V_GaH_2 near the interface of amorphous Al<sub>2</sub>O<sub>3</sub> on amorphous InGaZnO<sub>4</sub>, in the amorphous InGaZnO<sub>4</sub>, 2.2 Å away from interface 1
functional: HISS
remark: one site in one model; a metastable level in HSE06; the glass itself may hold the carrier; includes a wider rearrangement of the stack; a broken-symmetry spin state; the same calculation in HSE06 missed its lab check
transition level above valence band of amorphous InGaZnO4 (+4/+3): 0.76 eV